[DFT-r2SCAN] Au₂MgSiS₄ (#31) (remark: doubtful): effective mass of electrons = 0.58 m_e
[DFT-r2SCAN] HfSnPtS₆ (#156): effective mass of electrons = 0.53 m_e